Calculated properties

We ran PBEsol on Sc11Ti8Sb8Te3 (I4/mmm) and found that its elastic shear modulus is 38 GPa and its E is 101 GPa.
When Cs2TeO4 (Pnma) is calculated with r²SCAN, the self-trapping energy of the electron polaron is 0.89 eV and the electron polaron level below the CBM is 2.95 eV.
We ran r²SCAN on Mo3B (Cmcm) and found that its elastic shear modulus is 118 GPa and its E is 312 GPa.
When a neutral Cu vacancy in KCu3WS4 (P2) (Cu-rich) is calculated with r²SCAN, the E_f is -0.99 eV.
We ran r²SCAN on Ni21Pd7B (R-3) and found that its V/N is 11.6 A^3/atom.
When NbAs (Pmmn) is calculated with r²SCAN, the elastic shear modulus is 95 GPa and the E is 241 GPa.
We ran LDA on YPbSnGe(0 8 1) surface (Cmcm) and found that its γ_surf is 0.69 J/m2.
When CsLiO (P2_1/c) is calculated with r²SCAN+rVV10, the theoretical density is 4.53 g/cm3, the energy relative to competing phases is 21 meV atom⁻¹ and the cohesive energy is 3.33 eV/atom.
We ran r²SCAN on alpha-PbO2-type GeO2 (Pbcn) and found that its theoretical density is 6.31 g/cm3, its energy relative to competing phases is 36 meV atom⁻¹ and its cohesive energy is 4.93 eV/atom. In the lab, GeO2 (rutile, P42/mnm) shows a density of 6.286 g/cm³ (293 K, X-ray). In the lab, GeO2 (tetragonal, P42/mnm) shows a cohesive energy of 4.9919 eV per atom (0 K).
We ran r²SCAN+rVV10 on CdAl2SiP4 (I-4) and found that its V/N is 20.7 A^3/atom.
When Sr3NTe (Pm-3m) is calculated with r²SCAN, the magnetic moment is 0.00 μB per atom.
When V2O5 (C2/m) is calculated with r²SCAN, the ion-clamped dielectric constant (r²SCAN) is 4.72. In the lab, V2O5 (Pmmn) shows an electronic permittivity of 4.